Within r2SCAN+rVV10 on rescaled r2SCAN geometries, an interstitial argon atom in cubic ScAl (No. 221) (Ar partial pressure 1 bar, compound phases not considered) (remark: not checked against measurements) is found to have a log10 of the solubility in Ar atoms per host atom (100 °C) of -106.1, a log10 of the solubility in Ar atoms per host atom (400 °C) of -61.8 and a log10 of the solubility in Ar atoms per host atom (800 °C) of -41.2.